{"compound": "lithium indium diphosphate (LiInP2O7)", "space_group": "P2_1, #4", "method": "hybrid DFT (HSE06)", "computed direct band gap [eV]": 6.29}